Computed values

At the r2SCAN+rVV10 with HSE06 band edges level, the orthorhombic Ca2Ga2O5(010)/trigonal SiO2(10-10) heterojunction shows a barrier height for holes going from the film to the substrate of 1.85 eV and a barrier height for electrons going from the substrate to the film of -2.01 eV.
At the r2SCAN+rVV10 with HSE06 band edges level, Pmc21 InGaN2(010) [wurtzite (10-10)] on Pnma CaSc2O4(100) shows a barrier height for holes going from the film to the substrate of 0.99 eV and a barrier height for electrons going from the substrate to the film of -2.61 eV.
At the DFT-r2SCAN level, the NbGa3/AlGaN2(0001) contact shows a specific interfacial energy of 1.29 J/m².
At the DFT-r2SCAN level, Ta3Pb on amorphous SiO2 (remark: a learned potential made the glass) shows an EWF of 4.357 eV, a work function of the metal surface exposed by separating the interface of 4.379 eV and a work of separation with slabs frozen at the interface geometry of 0.277 J/m².
At the r2SCAN+rVV10 level, Pnma Pt3Ge2(001) on P42/mnm MoO2(100) shows a work of separation per unit area of 0.70 J/m², a minimum distance across the interface d_min of 1.85 Å and a contact potential Vc of -1.38 eV.
At the r2SCAN+rVV10 level, Fm-3m LaSe(100) on R3m InGaZnO4(11-20) shows a minimum distance across the interface d_min of 2.10 Å and an interface dipole potential of -1.39 eV.
At the r2SCAN+rVV10 level, the tetragonal AlInAs2(100) [zincblende (110)]/cubic CuI(110) heterojunction (remark: not checked against measurements) shows a barrier height for holes going from the film to the substrate of -0.35 eV and a barrier height for electrons going from the substrate to the film of -0.76 eV.
According to r2SCAN+rVV10, I-42d ZnSnAs2(100) on F-43m BeSe(100) has a work of separation per unit area of 0.86 J/m², a minimum distance across the interface d_min of 2.21 Å and an interface dipole potential of -1.10 eV.
At the DFT-r2SCAN level, amorphous SiO2/largely crystalline HfO2 with a mixed oxide layer of 75% Ta and 25% Ce (remark: a learned potential made the glass) shows a shift in threshold voltage of -0.377 V, a thickness increment Δt of 3.251 Å and an energy per cation relative to the crystalline oxide of 0.268 eV.
According to r2SCAN+rVV10 with HSE06 band edges, the tetragonal SnO(001)/scheelite-type CaWO4(001) heterojunction has a barrier height for holes going from the film to the substrate of 3.94 eV and a barrier height for electrons going from the substrate to the film of -1.40 eV.
According to DFT-r2SCAN, a crystalline HfNb gate electrode on a-HfO2 (remark: a learned potential made the glass) has a work function of the metal surface exposed by separating the interface of 4.143 eV and a work of separation with slabs frozen at the interface geometry of 3.892 J/m².
According to r2SCAN+rVV10 with HSE06 band edges, the orthorhombic LaAsTe(100)/monoclinic La2Si2O7(001) heterojunction has a barrier height for holes going from the film to the substrate of 3.64 eV and a barrier height for electrons going from the substrate to the film of -2.86 eV.